{"compound": "Sc2HfZnN", "space_group": "P4/mmm", "system": "on the lattice of Sc2TiZnN", "method": "DFT-HSE06", "density of electronic states g(E) within roughly 0.2 eV on either side of the Fermi level [states/eV per atom]": 0.276}
{"compound": "NaO3", "space_group": "P21", "system": "at 10 GPa", "method": "DFT-HSE06", "remark": "doubtful: the cells may differ in a second way, such as a distortion that only some of them made, so their differences needn't come from the stated change", "density of electronic states g(E) within roughly 0.2 eV on either side of the Fermi level [states/eV per atom]": 0.306}
{"compound": "PtTe₅", "space_group": "P2/m", "system": "under +2.25% shear between [010] and [100]", "method": "rMS-RPBEl", "density of electronic states g(E) within roughly 0.2 eV on either side of the Fermi level [states/eV per atom]": 0.270, "energy difference ΔE with respect to the unstrained lattice [meV atom⁻¹]": 1.493, "tangential stress [GPa]": 0.752}
{"compound": "HfCuGa₅", "space_group": "P4/mmm", "method": "r2SCAN+rVV10", "density of electronic states g(E) within roughly 0.2 eV on either side of the Fermi level [states/eV per atom]": 0.302}
{"compound": "RuCuAl₂", "space_group": "P6₃mc", "method": "HSE12s", "remark": "doubtful", "density of electronic states g(E) within roughly 0.2 eV on either side of the Fermi level [states/eV per atom]": 0.269}
{"compound": "LaSc₂In", "space_group": "P4/mmm", "system": "at the lattice parameters of LaY₂In", "method": "PBEsol+SOC", "density of electronic states g(E) within roughly 0.2 eV on either side of the Fermi level [states/eV per atom]": 1.140}
{"compound": "Ti₂GaSb₃", "space_group": "P-4m2", "method": "PBEsol+SOC", "density of electronic states g(E) within roughly 0.2 eV on either side of the Fermi level [states/eV per atom]": 0.495}
{"compound": "Ag₂PtPd", "space_group": "P4/mmm", "method": "r2SCAN+rVV10", "density of electronic states g(E) within roughly 0.2 eV on either side of the Fermi level [states/eV per atom]": 0.467, "average vF [10⁵ m/s]": 6.972}
{"compound": "TaB₄", "space_group": "P6₃/mmc", "method": "DFT-PBEsol", "density of electronic states g(E) within roughly 0.2 eV on either side of the Fermi level [states/eV per atom]": 0.253}
{"compound": "Sc₂Co₂MnFeGe₄", "space_group": "C222", "method": "SCAN", "remark": "not the ground state", "density of electronic states g(E) within roughly 0.2 eV on either side of the Fermi level [states/eV per atom]": 0.472, "spin polarisation near the Fermi level [%]": -0.75, "highest spin magnetic moment among all atomic sites [μ_B]": 3.395}
{"compound": "IrCoSi₂", "space_group": "Pmn2₁", "system": "at the lattice parameters of IrPdSi₂", "method": "vdW-DF", "density of electronic states g(E) within roughly 0.2 eV on either side of the Fermi level [states/eV per atom]": 0.790}
{"compound": "TaRuAl", "space_group": "P-62m", "method": "DFT-r2SCAN", "density of electronic states g(E) within roughly 0.2 eV on either side of the Fermi level [states/eV per atom]": 0.382}
{"compound": "TaPtZn₂", "space_group": "P4mm", "method": "vdW-DF2", "density of electronic states g(E) within roughly 0.2 eV on either side of the Fermi level [states/eV per atom]": 0.405, "average vF [10⁵ m/s]": 4.612}
{"compound": "LaLu₂Cu", "space_group": "P4mm", "method": "WC", "density of electronic states g(E) within roughly 0.2 eV on either side of the Fermi level [states/eV per atom]": 1.357, "average vF [10⁵ m/s]": 2.715}
{"compound": "inverse perovskite La₃InO", "system": "+2.25% [110] uniaxial strain", "method": "DFT (LDA)", "density of electronic states g(E) within roughly 0.2 eV on either side of the Fermi level [states/eV per atom]": 0.665}
{"compound": "Ni2Ga2Sn", "space_group": "P-3m1", "system": "-4.5% biaxial strain in the (0001) plane", "method": "r2SCAN-L", "density of electronic states g(E) within roughly 0.2 eV on either side of the Fermi level [states/eV per atom]": 0.295, "energy difference ΔE with respect to the unstrained lattice [meV atom⁻¹]": 40.77, "mean biaxial stress (tension positive) [GPa]": -8.800}